* cubic Er<sub>2</sub>Pt<sub>2</sub>O<sub>7</sub> [No. 227]: r2SCAN (remark: 4f moments left out) net moment 0.00 μB/atom
* NaCdInI3Br [Pnma]: r2SCAN net moment 0.00 μB/atom